Task: estimate the HSE06 hybrid DFT result for an atomically thin sheet of BiSb3Se3Te3 in #8 (1 layer).
Answer: theoretical lowest direct band-gap energy E_dir 1.346 eV

Task: estimate the DFT-LDA result for an atomically thin sheet of SnMoS4 in #59 (1 layer).
Answer: E_form -0.47 eV/atom

Q: What does DFT (PBEsol) give for GaAlNAs in R3m?
A: The density of electronic states g(E) within roughly 0.4 eV on either side of the Fermi level is 0.156 states/eV per atom.

Q: What does HSE06@PBE give for an atomically thin sheet of Sb2SSeTe in #6 (2 layers)?
A: The theoretical lowest direct band-gap energy E_dir is 0.761 eV.